Simulation summary

Task: estimate the harmonic transition-state theory on optB88-vdW//rev-vdW-DF2 result for MoN(PF3)3* dissociation to MoN(PF3)2* + PF3* on β-Mo2N(001) (Mo/N termination) (remark: the same calculation in rev-vdW-DF2 missed its lab check on barriers).
Answer: base-10 logarithm of the per-site reverse rate constant in s⁻¹ at 300 °C and unit coverages 6.5

Task: estimate the harmonic transition-state theory on r2SCAN+rVV10//rev-vdW-DF2 result for the reaction Ru(chd)(CO)* → Ru(CO)* + chd* on Al/Ru-terminated RuAl(110) (chd: 1,3-cyclohexadiene) (remark: the same calculation in rev-vdW-DF2 missed its lab check on barriers; the saddle has no imaginary mode on a rigid slab; close to its periodic image, so may depend on the cell's size; DFT didn't follow the whole path; the slab's lower magnetic state isn't used).
Answer: log₁₀ of the forward rate constant k_f (s⁻¹) at 200 °C 0.5, log₁₀ of the forward rate constant k_f (s⁻¹) at 300 °C 2.5, log₁₀ of the forward rate constant k_f (s⁻¹) at 400 °C 3.9 and base-10 logarithm of the per-site reverse rate constant in s⁻¹ at 300 °C and unit coverages 8.9

Q: What does r2SCAN on r2SCAN+rVV10 geometries give for an O atom (bonded to H and C, and to Ga of the surface) of intact adsorbed MeOH on clean (110)-oriented In0.5Ga0.5As surface (at a coverage of 0.69/nm²) (remark: the alloy is an ordered stand-in)?
A: The Bader effective charge of oxygen in the ground state is -1.22 e, the net Bader charge of the core-ionized oxygen atom, core-hole charge included is -0.79 e and the ΔN_Bader of the adsorbate (core-hole state minus ground state, overestimates charge transfer) is 0.30.

Q: What does DFT-HSE06 give for an interstitial magnesium atom in c-Si (charge +1, spin 1/2, about Td symmetry, nucleus: Si with 4 Si at 2.36 Å, 4.73 Å from the atom with the most spin, mean of 4 alike) (remark: probably depends on the cell's size; sensitive to the k-mesh)?
A: The N↑ − N↓ in the atom's Voronoi cell is 0.004 electrons and the integrated s spin density inside the atomic PAW sphere is 0.003 electrons.

Task: estimate the HSE06 on r2SCAN geometries result for an O atom (bonded to 4 In; 3.28 Å from the defect) at an O vacancy (charge 0; the missing O was bonded to 3 In and 1 Ga; nearest metals Ga at 1.6 Å, In at 2.1 Å, In at 2.3 Å, In at 2.6 Å and In at 3.2 Å) in amorphous In-Ga-O with In:Ga = 1:1 (remark: such values missed their lab check; a learned potential made the glass; the sign means little, as η is near 1).
Answer: oxygen-17 quadrupolar coupling C_Q -3.06 MHz

Task: estimate the HSE06 ΔSCF result for an O atom (bonded to 1 Ga at 1.88 Å, 1 In at 2.13 Å and 1 Hf at 2.15 Å; bonded to the added Hf; 3.3 Å into the amorphous InGaZn4O7 from the interface) at Hf on Zn's site with added H (charge +3; 3.5 Å into the amorphous InGaZn4O7 from the interface) in a stack of amorphous HfO2 on amorphous InGaZn4O7 (remark: atoms' shifts narrowly missed their lab check; one small model of the interface; includes a wider rearrangement of the stack).
Answer: O 1s core-level shift with respect to the mean binding energy in the interior of a-InGaZn4O7 without the defect 0.47 eV

Task: estimate the DFT-HSE06 result for near-interfacial V_O in an amorphous La2O3/SiO2 bilayer, both layers amorphous (interface 2, depth 5.8 Å into a-SiO2, 2 silicon neighbors) (remark: one site in one model).
Answer: total spin magnetisation in charge state 0 0.00 μB and minimum Si–Si distance across the vacancy (q = 0) 2.49 Å

Task: estimate the transition-state theory on RPBE with r2SCAN+rVV10's prefactor result for a single Au adatom on bare CoSi2(111), ending in a Si-Co-Si trilayer (remark: the same calculation in r2SCAN+rVV10 missed its lab check on barriers).
Answer: rate constant k_hop(25 °C) per path, easiest direction 3.3e+06 s⁻¹, rate constant k_hop(100 °C) per path, easiest direction 6.7e+07 s⁻¹, rate constant k_hop(250 °C) per path, easiest direction 2.1e+09 s⁻¹ and rate constant k_hop(400 °C) per path, easiest direction 1.4e+10 s⁻¹

Q: What does TASK on r2SCAN geometries give for Ge-doped BAs (F-43m, 3.12% of B sites substituted, 1.1×10²¹ cm⁻³) (neutral dopants arranged periodically, fixed undoped r2SCAN cell, without spin-orbit interaction) (remark: not checked against measurements)?
A: The free-electron count per dopant is 1.

Q: What does harmonic transition-state theory on RPBE//rev-vdW-DF2 give for MoI4* + SiI3* -> MoI3* + SiI4* on Si-terminated Mo5Si3 (110) (remark: close to its periodic image, so may depend on the cell's size; the saddle is only one stage's, and another may be higher; a much lower path may exist; DFT didn't follow the whole path)?
A: The base-10 logarithm of the per-site forward rate constant in s⁻¹ at 200 °C and unit coverages is -2.6, the base-10 logarithm of the per-site forward rate constant in s⁻¹ at 300 °C and unit coverages is 0.1 and the base-10 logarithm of the per-site forward rate constant in s⁻¹ at 400 °C and unit coverages is 2.1.

Q: What does HSE06 on r2SCAN geometries give for tellurium impurity on a germanium site at a pure-edge Lomer dislocation in Ge (Fd-3m) (Burgers vector 1/2⟨110⟩, line along ⟨110⟩, glide plane (001), core structure: 5/7 ring, one defect per 16.1 Å of line) (remark: not checked against measurements; an electronic state is unsure; the crystal between the cell's cores is strongly sheared)?
A: The most stable charge state at the dislocation core with the Fermi level 12% of the way up the gap is 1 e, the equilibrium charge state q in the bulk for E_F = E_VBM + 12% of E_g is 2 e and the +2/+1 charge-state transition energy in the bulk crystal, away from the dislocation, referenced to the bulk valence band edge is 0.60 eV.

Q: What does r2SCAN+rVV10 give for ClF3 on aminated monoclinic-phase HfO2(001), 3.8 μ₂-NH2 and 3.8 μ₂-OH per nm² (coverage 0.95 × 10¹⁴ cm⁻², molecular state) (remark: the surface is metastable, as it has a lower form; at best metastable, as a reacted form is lower in r2SCAN+rVV10)?
A: The deformation energy of the substrate is 0.51 eV, the adsorbate distortion energy is 0.38 eV, the E_int between the deformed adsorbate and surface is -1.77 eV, the E_c^nl contribution to E_ads is -0.29 eV, the adsorption ΔZPE is 0.02 eV and the highest-frequency harmonic mode of the adsorbate is 627 1/cm.

Q: What does TASK give for B substituting for Si, plus added H, near the SiO2/Si(001) interface in structural model 2 (8.0 Å from interface 1 on the Si side) (remark: one site in one model; one charge is only metastable; the passivant doesn't stay bonded at the defect; its depth differs with its charge; the same calculation in HSE06 missed its lab check)?
A: The thermodynamic transition level ε(0/-2) relative to the Si valence band maximum is 1.27 eV and the thermodynamic transition level ε(-1/-2) relative to the Si valence band maximum is 1.35 eV.

Q: What does r2SCAN + T-matrix and Boltzmann transport give for an interstitial chromium atom in cubic BN (neutral point defects, number density 1·10²⁰ cm⁻³) (remark: this method missed its lab check; may not be converged in the phonon mesh; rough, as an atom is too loosely held to be harmonic)?
A: The κ_lat at 300 K with boundary scattering (L = 20 nm) is 45.9 W/m-K, the κ_lat at 300 K with boundary scattering (L = 100 nm) is 87.9 W/m-K and the κ_lat at 300 K with boundary scattering (L = 1000 nm) is 121 W/m-K.

Task: estimate the DFT-PBEsol result for La-doped wurtzite ZnO with La on 8.33% of cation sites and charge-compensating vacancies on 4.17% of cation sites (σ = 0, Zn42La4O48 SQS (one configuration), homogeneous P reversal, wurtzite → h-BN-like → inverted wurtzite) (remark: the same calculation in r2SCAN+rVV10 missed its lab check; real films switch at far lower fields).
Answer: intrinsic coercive field from the maximum slope of the switching path, forward 14.1 MV/cm and intrinsic coercive field from the maximum slope of the switching path, backward 13.2 MV/cm

Q: What does r2SCAN+rVV10//rev-vdW-DF2 give for the reaction Ru(CH3)Cp(CO)2* + O* → Ru(CH3)Cp(CO)* + CO2* on Ru(0001) precovered with 10.1 O per nm² (surface cell area 1.59 nm²) (remark: the same calculation in rev-vdW-DF2 missed its lab check on clean surfaces' barriers; the barrier may be too high, as the path starts above the reactants' lowest state; the barrier may be too low, as DFT didn't follow the whole path; DFT didn't follow the whole path)?
A: The E_act vs. separately adsorbed reactants is 2.17 eV.

Q: What does DFT-r2SCAN give for substitutional N on the O site in amorphous In-Zn-O (In:Zn = 5:1) (at an O site with original In–O bond lengths of 2.04, 2.07 and 2.11 Å, E_F at the CBM, referenced to ½N2 and ½O2) (remark: a learned potential made the glass; not checked against measurements, and a related check on crystals missed; one site in one model; includes a lasting rearrangement of the glass)?
A: The formation energy in charge state -1 is 4.90 eV.

Task: estimate the detailed balance with unit sticking on RPBE//rev-vdW-DF2 result for CH3C(CH2)CH3 adsorbed on the (100) facet of NiAl with Al as the terminating layer (remark: the same calculation in rev-vdW-DF2 missed its lab check on binding energies).
Answer: lg(k_des/s⁻¹) at T = 200 °C 10.4, lg(k_des/s⁻¹) at T = 300 °C 11.6 and lg(k_des/s⁻¹) at T = 400 °C 12.4

Q: What does DFT-HSE06 give for a defect pair of titanium replacing aluminum and zirconium replacing aluminum in wurtzite AlN (charge -1, spin 1/2, about Cs symmetry, nucleus: Al with 4 N at 1.84 to 1.90 Å, 3.27 Å from the atom with the most spin, mean of 2 alike) (remark: the ground state is unsure; the isotropic part lacks core polarization)?
A: The ²⁷Al Fermi contact coupling A_iso is 16.2 MHz and the ²⁷Al dipolar hyperfine coupling b (A_∥ = a_iso + 2b) is 1.02 MHz.

Q: What does DFT-r2SCAN give for an interstitial hydrogen atom in rhombohedral LaAlO3 (R-3c) (charge -1, Ci symmetry, local vibrational mode: the highest of 3)?
A: The harmonic wavenumber is 2053 1/cm, the vibrational wavenumber in the harmonic approximation using a cell with 80 sites and a single k point is 2077 1/cm and the harmonic vibrational frequency of the deuterated defect (H → D) is 1457 1/cm.

Q: What does r2SCAN+rVV10 on rev-vdW-DF2 geometries give for an ordered monolayer of the amine C8H19N (R-NH2 → RNH2*, R = octyl) on bare monoclinic ZrO2(001) (remark: this kind of calculation missed its lab check; at one density or more, includes a rearrangement of the surface)?
A: The coverage Γ with the lowest energy per adsorbed molecule (2.48 or 3.73) is 2.48 molecules/nm².

Task: estimate the DFT (LDA) result for perovskite SrTiO3 with 1 In_Ti and 1 Nb_Ti substitutions in 8 formula units (minimum-energy configuration among those sampled, fully optimized, P1 symmetry, a ≤ b ≤ c in pseudocubic notation, monodomain, clamped-cell response at 0 K) (remark: the same calculation in r2SCAN+rVV10 missed its lab check; seems to include a switch that may be irreversible; the cell is polar, so this may be a frozen ferroelectric's response; omits the quantum motion that keeps real SrTiO3 non-polar).
Answer: effective k value along c over ±1 MV/cm 173, electric polarisation induced by a 1 MV/cm field in the less polarisable sense of the c axis 12.70 μC cm⁻², stored energy density U for a 1 MV/cm field in the less polarizable sense of the c axis 4.46 J/cm³, P_ind (1 MV/cm, c axis, softer polarity) 17.67 μC cm⁻² and W_st at 1 MV/cm (field along the softer of ±c) 4.43 J/cm³

Task: estimate the LAK on r2SCAN geometries result for an O atom (bonded to 2 Ga and 2 Zn; 3.11 Å from the defect) at an O vacancy (charge 0; the missing O was bonded to 4 Zn; nearest metals Zn at 1.6 Å, Zn at 1.8 Å, Zn at 1.9 Å, Zn at 2.6 Å and Ga at 3.5 Å) in a-In–Ga–Zn–O with cation ratio In:Ga:Zn = 1:3:6 (remark: such values missed their lab check; a learned potential made the glass).
Answer: oxygen-17 quadrupolar coupling C_Q 3.48 MHz

Q: What does optB88-vdW on rev-vdW-DF2 geometries give for an ordered monolayer of the carboxylic acid C8H8O2 (R-COOH → RCOO* + ½ H2, R = benzyl) on bare Ir(111) (3.93 molecules per nm², 2 per cell) (remark: not checked against measurements; a thicker slab probably binds a little more strongly)?
A: The energy of reaction per attached molecule starting from the unfunctionalised substrate and the gas (negative if downhill) is -1.55 eV.